Computed values

ZrIrPtNi (Pmmm) | HSE06 | spin polarization around the Fermi energy -43.36 % | maximum spin magnetic moment on a single atom 0.891 μB | Poisson's ratio (Voigt–Reuss–Hill average) 0.282 | longitudinal sound velocity v$_l$ (polycrystalline) 4.955 km s⁻¹ | aggregate shear-wave velocity V$_S$ 2.728 km s⁻¹ | Θ$_D$ (elastic) 366.4 K
Cu$_2$HgBr$_2$I$_2$ (P1) | PBEsol | bulk modulus B 19 GPa